DFT results

Si3H8 adsorbed on Si-terminated NiSi2(111) precovered with 8.7 Cl per nm² (in-plane cell area 1.15 nm²) was studied in rev-vdW-DF2 (remark: the surface itself rearranges), where its longest Si-H bond length within the adsorbate equals 1.50 Å and its Si-Si bond length within the adsorbate equals 2.35 Å.
Within rev-vdW-DF2, Si3H8 adsorbed on Si-terminated tetragonal MoSi2(112) precovered with 14.5 F per nm² (1.24 nm² cell) (remark: the surface itself rearranges; the layer rearranges into a lower form than its reference; may include a further rebuilding of the surface) is found to have a longest Si-H bond length within the adsorbate of 1.53 Å and a Si-Si bond length within the adsorbate of 2.35 Å.